First-principles data

formula  case  method  remark  initial-state Zn 1s binding-energy shift (relative to its element's mean in the defect-free film) [eV]  initial-state Zn 1s binding-energy shift (relative to the same atom without the defect) [eV]
amorphous InGaZnO4 of low density (5.53 g/cm³)  Zn atom (bonded to 3 O; to 4 O without the defect; 2.58 Å from the defect) at an O vacancy holding two H (charge +2; as one H on metal and a hydroxyl; the missing O was bonded to 2 In and 1 Zn; nearest metals In at 2.1 Å, In at 2.1 Å, Zn at 2.6 Å, Zn at 3.6 Å and Zn at 3.6 Å)  DFT (r2SCAN)  not checked against measurements; a learned potential made the glass; without the cell's charged background, about 0.2 eV higher per unit of positive charge; with the core hole its sign may differ  0.97  1.29